DFT results

crystal  system  functional  remark  result
fourth transition state in the aqueous cleavage of the Si-Si bond of Si(SiH3)2(OH)-SiH3 (a cluster model of silicon) by water  4 further explicit waters, in pure water, associative path; at this point: 2 H transfers  B3LYP-D4/C-PCM  -  d(Si–Si) for the bond to the leaving group 3.965 Å; magnitude of the imaginary frequency ν‡ 735 cm⁻¹
first transition state in the aqueous cleavage of the Si-Si bond of Si(SiH3)3-SiH3 (a cluster model of silicon) by HF  3 further explicit waters, etchant at 1 mol/L, associative path; at this point: Si-F forms  B3LYP-D4/C-PCM  -  d(Si–Si) for the bond to the leaving group 2.334 Å; magnitude of the imaginary frequency ν‡ 70 cm⁻¹; r(Si–F, forming) 2.205 Å; angle between the forming bond and the leaving-group bond 77 deg
gaseous Si(SiH3)F3  -  PBE0-D3(BJ)  -  Si-Si distance (centre to ligand) 2.328 Å; coordination bond length Si-F, central atom to ligand 1.582 Å; intrinsic atomic orbital charge on the central Si 1.68 e; net atomic charge of the central silicon atom by Bader partitioning 2.04 e
transition state in the aqueous oxidation of the Si-Si bond of SiH2(SiH3)-SiH3 (a cluster model of silicon) by H2O2 with HF  3 further explicit waters, etchant at 1 mol/L, its parts already together, one-step oxidation; at this point: 2 Si-O bonds form, Si-Si breaks, O-O breaks and 2 H transfers  B3LYP-D4/C-PCM  -  d(Si–Si) for the bond to the leaving group 2.453 Å; magnitude of the imaginary frequency ν‡ 553 cm⁻¹; r(Si–O, forming) 2.590 Å; angle between the forming bond and the leaving-group bond 43 deg
first transition state in the aqueous cleavage of the Si-Si bond of SiH(OH)-Si on an edge of a ten-atom cage cut from silicon and capped with H, as on a (100) face (a cluster model of silicon) by HF  3 further explicit waters, etchant at 1 mol/L, associative path; at this point: Si-F forms and 2 H transfers  B3LYP-D4/C-PCM  -  d(Si–Si) for the bond to the leaving group 2.366 Å; magnitude of the imaginary frequency ν‡ 356 cm⁻¹; r(Si–F, forming) 1.910 Å; angle between the forming bond and the leaving-group bond 87 deg
the first transition state in the aqueous oxidation of the Si-Si bond of Si(SiH3)(PH2)(OH)-SiH3 (a cluster model of silicon with phosphorus) by HO2⁻  3 further explicit waters, etchant at 1 mol/L, multistep oxidation; at this point: Si-O forms  B3LYP-D4/C-PCM  -  d(Si–Si) for the bond to the leaving group 2.346 Å; magnitude of the imaginary frequency ν‡ 68 cm⁻¹; r(Si–O, forming) 2.428 Å; angle between the forming bond and the leaving-group bond 81 deg
first transition state in the aqueous cleavage of the Si-Si bond of Si(SiH3)2(OH)-SiH3 (a cluster model of silicon) by F⁻  6 further explicit waters, etchant at 1 mol/L, associative path; at this point: Si-F forms  B3LYP-D4/C-PCM  -  d(Si–Si) for the bond to the leaving group 2.393 Å; magnitude of the imaginary frequency ν‡ 96 cm⁻¹; r(Si–F, forming) 2.253 Å; angle between the forming bond and the leaving-group bond 178 deg
first transition state in the aqueous cleavage of the Si-Si bond of SiH3-SiH3 (a cluster model of silicon) by water  3 further explicit waters, in pure water, direct path with no adduct; at this point: Si-O forms, Si-Si breaks and 2 H transfers  B3LYP-D4/C-PCM  -  d(Si–Si) for the bond to the leaving group 2.935 Å; magnitude of the imaginary frequency ν‡ 71 cm⁻¹; r(Si–O, forming) 1.741 Å; angle between the forming bond and the leaving-group bond 174 deg
second intermediate in the aqueous cleavage of the Si-Si bond of SiH(SiH3)(OH)-SiH3 (a cluster model of silicon) by water  3 further explicit waters, in pure water, associative path; at this point: with the bond broken and a new group on the center  B3LYP-D4/C-PCM  -  d(Si–Si) for the bond to the leaving group 4.121 Å
transition state in the aqueous oxidation of the Si-Si bond of SiH(GeH3)2-SiH3 (a cluster model of SiGe) by H2O2  3 further explicit waters, etchant at 1 mol/L, one-step oxidation; at this point: 2 Si-O bonds form, Si-Si breaks, O-O breaks and 4 H transfers  B3LYP-D4/C-PCM  -  d(Si–Si) for the bond to the leaving group 2.449 Å; magnitude of the imaginary frequency ν‡ 490 cm⁻¹; r(Si–O, forming) 2.568 Å; angle between the forming bond and the leaving-group bond 43 deg
the first intermediate in the aqueous cleavage of the Si-Si bond of Si(SiH3)(OH)F-SiH3 (a cluster model of silicon) by HF  3 further explicit waters, etchant at 1 mol/L, associative path; at this point: adduct  B3LYP-D4/C-PCM  -  d(Si–Si) for the bond to the leaving group 2.356 Å
intermediate in the aqueous oxidation of the Si-Si bond of SiH2(OH)-SiH3 (a cluster model of silicon) by peracetic acid  3 further explicit waters, etchant at 1 mol/L, multistep oxidation; at this point: adduct  B3LYP-D4/C-PCM  -  d(Si–Si) for the bond to the leaving group 2.376 Å
third transition state in the aqueous cleavage of the Si-Si bond of SiHF2-SiH3 (a cluster model of silicon) by F⁻  3 further explicit waters, etchant at 1 mol/L, associative path; at this point: Si-Si breaks  B3LYP-D4/C-PCM  -  d(Si–Si) for the bond to the leaving group 3.216 Å; magnitude of the imaginary frequency ν‡ 110 cm⁻¹
second transition state in the aqueous oxidation of the Si-Si bond of Si(SiH3)2(OH)-SiH3 (a cluster model of silicon) by peracetic acid  3 further explicit waters, etchant at 1 mol/L, multistep oxidation; at this point: Si-O forms, Si-Si breaks and O-O breaks  B3LYP-D4/C-PCM  -  d(Si–Si) for the bond to the leaving group 2.420 Å; magnitude of the imaginary frequency ν‡ 288 cm⁻¹
first transition state in the aqueous cleavage of the Si-Si bond of Si(SiH3)(SnH3)(OH)-SiH3 (a cluster model of SiGeSn) by HF2⁻  3 further explicit waters, etchant at 1 mol/L, associative path; at this point: Si-F forms  B3LYP-D4/C-PCM  -  d(Si–Si) for the bond to the leaving group 2.345 Å; magnitude of the imaginary frequency ν‡ 115 cm⁻¹; r(Si–F, forming) 2.302 Å; angle between the forming bond and the leaving-group bond 79 deg
the first transition state in the aqueous oxidation of the Si-Si bond of SiH2(SiH3)-SiH3 (a cluster model of silicon) by H2O2 with NH3  3 further explicit waters, etchant at 1 mol/L, its parts already together, multistep oxidation; at this point: Si-O forms and H transfer  B3LYP-D4/C-PCM  -  d(Si–Si) for the bond to the leaving group 2.343 Å; magnitude of the imaginary frequency ν‡ 85 cm⁻¹; r(Si–O, forming) 2.305 Å; angle between the forming bond and the leaving-group bond 85 deg
transition state in the aqueous oxidation of the Si-Si bond of SiH(GeH3)(SiH3)-SiH3 (a cluster model of SiGe) by peracetic acid  3 further explicit waters, etchant at 1 mol/L, one-step oxidation; at this point: 2 Si-O bonds form, Si-Si breaks, O-O breaks and 4 H transfers  B3LYP-D4/C-PCM  -  d(Si–Si) for the bond to the leaving group 2.434 Å; magnitude of the imaginary frequency ν‡ 492 cm⁻¹; r(Si–O, forming) 2.629 Å; angle between the forming bond and the leaving-group bond 42 deg
first intermediate in the aqueous cleavage of the Si-Si bond of Si(SiH3)(CH3)(OH)-SiH3 (a cluster model of silicon with carbon) by OH⁻  3 further explicit waters, etchant at 1 mol/L, associative path; at this point: adduct  B3LYP-D4/C-PCM  -  d(Si–Si) for the bond to the leaving group 2.360 Å
the gas-phase oxidative addition WCp2 + Si2H6 → W(SiH3)2Cp2  -  ωB97X-D3(BJ)  -  product Si-Si distance (bond broken in the reaction) 3.17 Å; bond order (Mayer) of the cleaved silicon–silicon bond in the reaction product 0.05; W-Si distance (shorter new bond in the product) 2.50 Å; W-Si Mayer bond order (shorter new bond in the product) 0.94; W-Si distance (longer new bond in the product) 2.51 Å; W-Si Mayer bond order (longer new bond in the product) 0.94
first transition state in the aqueous oxidation of the Si-Si bond of SiH(SiH3)(OH)-SiH3 (a cluster model of silicon) by HO2⁻  3 further explicit waters, etchant at 1 mol/L, multistep oxidation; at this point: Si-O forms  B3LYP-D4/C-PCM  -  d(Si–Si) for the bond to the leaving group 2.347 Å; magnitude of the imaginary frequency ν‡ 89 cm⁻¹; r(Si–O, forming) 2.314 Å; angle between the forming bond and the leaving-group bond 79 deg
gaseous Si(SiH3)F3⁺  doublet, cation of: trifluoro(silyl)silane  ωB97X-D3(BJ)  -  Si–Si distance 2.680 Å; distance from central Si to ligand F 1.550 Å; F-Si-F angle (at the central atom) 116 degrees; F-Si-Si angle (at the central atom) 102 degrees
second intermediate in the aqueous oxidation of the Si-Si bond of Si(OSiH3)(SiH3)2-SiH3 (a cluster model of silicon under its native oxide) by HO2⁻  3 further explicit waters, etchant at 1 mol/L, multistep oxidation; at this point: adduct  B3LYP-D4/C-PCM  -  d(Si–Si) for the bond to the leaving group 2.357 Å
first intermediate in the aqueous cleavage of the Si-Si bond of Si(SiH3)2(OH)-SiH3 (a cluster model of silicon) by HO2⁻ (keeping its O-O bond)  3 further explicit waters, etchant at 1 mol/L, associative path; at this point: adduct  B3LYP-D4/C-PCM  -  d(Si–Si) for the bond to the leaving group 2.498 Å
first intermediate in the aqueous cleavage of the Si-Si bond of SiH2(OH)-SiH2BH3⁻ (a cluster model of boron-doped silicon) by OH⁻  3 further explicit waters, etchant at 1 mol/L, associative path; at this point: adduct  B3LYP-D4/C-PCM  continuum solvation is poor at so high a charge  d(Si–Si) for the bond to the leaving group 2.364 Å
second transition state in the aqueous cleavage of the Si-Si bond of SiH2(SiH3)-SiH3 (a cluster model of silicon) by HF2⁻ with NH4⁺  3 further explicit waters, etchant at 1 mol/L, its parts already together, associative path; at this point: Si-Si breaks and H transfer  B3LYP-D4/C-PCM  -  d(Si–Si) for the bond to the leaving group 2.630 Å; magnitude of the imaginary frequency ν‡ 139 cm⁻¹
the intermediate in the aqueous cleavage of the Si-Si bond of Si(OH)3-SiH3 (a cluster model of silicon) by HF  1 further explicit water, etchant at 1 mol/L, associative path; at this point: adduct  B3LYP-D4/C-PCM  -  d(Si–Si) for the bond to the leaving group 2.342 Å; Si-F bond length (entering group) 1.698 Å; ∠(new ligand–central atom–leaving group) 97 deg
the first transition state in the aqueous cleavage of the Si-Si bond of SiH-Si across the dimer of a nine-atom cage cut from Si(100) and capped with H (a cluster model of silicon) by HF2⁻  3 further explicit waters, etchant at 1 mol/L, associative path; at this point: Si-F forms  B3LYP-D4/C-PCM  -  d(Si–Si) for the bond to the leaving group 2.362 Å; magnitude of the imaginary frequency ν‡ 88 cm⁻¹; r(Si–F, forming) 2.201 Å; angle between the forming bond and the leaving-group bond 79 deg
second intermediate in the aqueous cleavage of the Si-Si bond of Si(OH)3-SiH2OH (a cluster model of silicon) by F⁻  3 further explicit waters, etchant at 1 mol/L, associative path; at this point: with the bond broken and a new group on the center  B3LYP-D4/C-PCM  -  d(Si–Si) for the bond to the leaving group 4.372 Å; Si-F bond length (entering group) 1.612 Å; ∠(new ligand–central atom–leaving group) 161 deg
transition state in the aqueous cleavage of the Si-Si bond of Si(SiH3)(OH)2-SiH3 (a cluster model of silicon) by HCl  3 further explicit waters, etchant at 1 mol/L, its parts already together, direct path with no adduct; at this point: Si-Cl forms, Si-Si breaks and 3 H transfers  B3LYP-D4/C-PCM  -  d(Si–Si) for the bond to the leaving group 3.450 Å; magnitude of the imaginary frequency ν‡ 36 cm⁻¹; r(Si–Cl, forming) 2.092 Å; angle between the forming bond and the leaving-group bond 172 deg
the intermediate in the aqueous oxidation of the Si-Si bond of SiH(OH)-Si on an edge of a ten-atom cage cut from silicon and capped with H, as on a (100) face (a cluster model of silicon) by HO2⁻  3 further explicit waters, etchant at 1 mol/L, multistep oxidation; at this point: adduct  B3LYP-D4/C-PCM  -  d(Si–Si) for the bond to the leaving group 2.384 Å
solute Si(SiH3)F2-SiH3 in liquid H2O  before reaction begins at the bond denoted by the dash  B3LYP-D4/C-PCM  -  d(Si–Si) for the bond to the leaving group 2.356 Å
second transition state in the aqueous cleavage of the Si-Si bond of Si(SiH3)(CH3)(OH)-SiH3 (a cluster model of silicon with carbon) by HF  3 further explicit waters, etchant at 1 mol/L, associative path; at this point: Si-Si breaks and 2 H transfers  B3LYP-D4/C-PCM  -  d(Si–Si) for the bond to the leaving group 3.334 Å; magnitude of the imaginary frequency ν‡ 88 cm⁻¹